Computed values

Cu₂TeBr₆ in R3̄, atomically thin sheet, 1L
functional: rVV10
mh* (harmonic average over directions): 0.822 m_0

InAl4Sb5 in I-4m2, (100) surface, 6.6 Å film
functional: rev-vdW-DF2
valence band maximum below the vacuum level: 4.94 eV

Ta₂Nb₂Ru in I4/mmm, (001) surface, thickness t = 16.3 Å
functional: LDA
density of states within about 0.2 eV of the Fermi energy: 1.308 states/eV per atom

Y8SiBi3Te4 in R-3m
functional: LDA
density of states within about 0.4 eV of the Fermi energy: 0.368 states/eV per atom